| compound | symmetry | method | near-Fermi-level density of states (DOS, window half-width ≈ 0.2 eV) [states/eV per atom] |
|---|---|---|---|
| orthorhombic Ta3Ru2Al3 | Pmm2, no. 25 | GGA-PBEsol | 0.559 |